Simulation summary

m-hafnium(IV) oxide, In_Hf–Nb_Hf, charge -1, spin 1/2, about C1 symmetry, nucleus: In with 7 O at 2.12 to 2.39 Å, part of the defect, 3.84 Å from the atom with the most spin
functional: DD-PBE0 on HSE06 geometries
quadrupolar coupling constant CQ of ¹¹⁵In: -70.7 MHz
net spin within the atom's Voronoi cell: 0.004 electrons

the gas-phase ligand exchange Ru(acac)3 + BH3 → RuH(acac)2 + BH2OC(CH3)(CHC(CH3)(O)), acac: acetylacetonate
functional: ωB97X-D3(BJ)
r(Ru–H) for the bond formed in the first product: 1.53 Å
Ru–H Mayer bond order in the first product (new bond): 1.00
partial atomic charge (Hirshfeld) on Ru in product 1: 0.46 e
length of the new boron–oxygen bond in the second reaction product: 1.53 Å
Mayer bond order between the newly bonded B and O atoms in the second product: 1.58
net charge on B in the second product from Hirshfeld population analysis: 0.06 e

hydroxylated α-cristobalite SiO2(101) (4.9 OH/nm², single silanols), etch step (*CH2)SiF3 + HF(g) → *CH3 + SiF4(g) (HF breaking the last Si-C back bond), 1.63 nm² cell
functional: transition-state theory on r2SCAN+rVV10
remark: this method missed its lab check on barriers
log10 of the rate of passage through the TS in s⁻¹ per free site from the gas-phase reactant at 1 Torr and 25 °C: -17.4
log10 of the rate of passage through the TS in s⁻¹ per free site from the gas-phase reactant at 1 Torr and 250 °C: -9.1
log10 of the rate of passage through the TS in s⁻¹ per free site from the gas-phase reactant at 1 Torr and 600 °C: -4.5
log₁₀ of the surface reaction rate constant k (s⁻¹) from the adsorbed state at 25 °C: -17.1
log₁₀ of the surface reaction rate constant k (s⁻¹) from the adsorbed state at 250 °C: -4.7
log₁₀ of the surface reaction rate constant k (s⁻¹) from the adsorbed state at 600 °C: 1.9

elementary step N(CH3)2* + * → CH3NCH2* + H* on Pt(111)
functional: harmonic transition-state theory on optB88-vdW//rev-vdW-DF2
remark: the same calculation in rev-vdW-DF2 missed its lab check on barriers
200 °C forward rate constant, log10(k/s⁻¹): 10.2
300 °C forward rate constant, log10(k/s⁻¹): 10.8
400 °C forward rate constant, log10(k/s⁻¹): 11.2
300 °C reverse rate constant per site at unit coverages, log10(k/s⁻¹): 6.9

bare (110)-oriented Mo, band of the Ti-Cl stretch of Cl bonded to Mo and Ti (one mode per cell) at the reacting site before the step TiCl2* → TiCl* + Cl* (earlier: TiCl4 dissociates at its bond to Cl, then the fragment gives Cl to the face), 1.1 nm² cell
functional: rev-vdW-DF2
remark: not checked against measurements
absolute IR intensity A per cell (E-field perpendicular to the surface): 1.7 km/mol

InAl3P4 (P-43m), Ta on In's site, an ordered alloy, with the pure elements as reservoirs
functional: r2SCAN with HSE06 band edges
remark: not checked against measurements
energy of defect formation with the Fermi level at the gap centre: 1.70 eV
thermodynamically stable charge state at EF = E_VBM + Eg/2: 1 e

fluorine-assisted abstraction SiH4* + F* → SiH3* + HF* on Rh(111) precovered with 11.9 F per nm², 1.01 nm² cell
functional: RPBE//rev-vdW-DF2
remark: it may split as it lands; a lower path, on which other bonds change too, may exist
activation energy relative to the separately adsorbed reactants: 1.16 eV

chlorinated α-Al2O3(0001), with 5.1 terminal Cl and 5.1 bridging OH per nm², surface Cl atom (bonded to Hf of the adsorbate; accepting an H bond from O; level with the adsorbate-free surface's top heavy atom) beside the adsorbed product of the step O-H* + Hf(NEtMe)4 → O-Hf(NEtMe)3* + HNEtMe, coverage 0.73 per nm²
functional: HSE06 ΔSCF on r2SCAN+rVV10 geometries
remark: its lab check passed, but had no case like this; the product may have lower forms
Cl 2p3/2 BE (vs. E_vac of the adsorbate-free surface, one-point calibration to experiment): 205.16 eV

AlN(10-10) fully covered with Al-OH and N-H groups (one OH per top Al, one H per top N), N atom (bonded to 2 C and Hf; one of 4 alike) of intact adsorbed Hf(NMe2)4, coverage 1.08 per nm²
functional: PBEsol ΔSCF on r2SCAN+rVV10 geometries
remark: its lab check passed, but had no case like this; the surface is metastable, as it has a lower form; at best metastable, as a reacted form is lower
N 1s BE (vs. E_vac of the adsorbate-free surface, one-point calibration to experiment): 402.02 eV
N 1s binding energy shift relative to the substrate peak: 0.15 eV